Formula; System; Functional; Remark; Result
amorphous Na2Si2O5; one triplet O2 molecule, at one cell's bottleneck, centred 0.59 Å from the nearest atom of the undisturbed glass, closest contact O to O 2.21 Å; r²SCAN+rVV10; "not checked against measurements; a learned potential made the glass; bonds of the glass change; the search can miss sites where the gas takes an electron or reacts; a lower path may be missing"; "activation energy of permeability (peak of the lowest-barrier path across the glass, gas-phase reference) 1.23 eV; migration energy Em (deepest site to the peak of the lowest-barrier path across the glass) 1.25 eV; ΔE_ZPE for the barrier to permeation 0.04 eV"
amorphous-phase InGaZnO₄; one Ar atom; r²SCAN+rVV10; "not checked against measurements; a learned potential made the glass; in some cells the gas only turns or shifts at the saddle, or the barrier is only a lower bound for its path, or a lower path may be missing, or the top is approximate, as no saddle converged, or one of the path's saddles is unconfirmed, so the barrier may be too low"; "median permeation activation energy EP (5 cells, maximum along the most favorable pathway through the glass, measured from the free gas) 4.10 eV; zero-point-corrected permeation barrier (maximum along the most favorable pathway through the glass, referenced to the isolated gas-phase species, median of 5 simulation cells) 4.13 eV; median diffusion barrier over 5 cells (highest point on the lowest-barrier path through the glass, relative to the lowest-energy site) 2.74 eV; diffusion barrier including zero-point energy, from the lowest-energy site to the top of the easiest path through the glass (median over 5 cells) 2.73 eV"
amorphous-phase TiSi₂O₆; one Xe atom, at one cell's bottleneck, in a ring of 3 Ti, 6 Si and 9 O atoms, centred 1.66 Å from the nearest atom of the undisturbed glass, closest contact Xe to Ti 2.81 Å; PBE0-D3(BJ) on r²SCAN+rVV10 geometries; "not checked against measurements; a learned potential made the glass"; "activation energy of permeability (peak of the lowest-barrier path across the glass, gas-phase reference) 2.27 eV; migration energy Em (deepest site to the peak of the lowest-barrier path across the glass) 2.56 eV"
amorphous-phase As₂Se₃; one triplet O2 molecule, one amorphous cell, at the diffusion path's bottleneck, nearest atom 1.79 Å from its center in the gas-free matrix, minimum penetrant–matrix distance O–Se 2.81 Å; r²SCAN on r²SCAN+rVV10 geometries; "not checked against measurements; a learned potential made the glass; the search can miss sites where the gas takes an electron or reacts; a lower path may be missing; the top is approximate, as no saddle converged"; "activation energy of permeability (peak of the lowest-barrier path across the glass, gas-phase reference) 0.95 eV; migration energy Em (deepest site to the peak of the lowest-barrier path across the glass) 0.87 eV"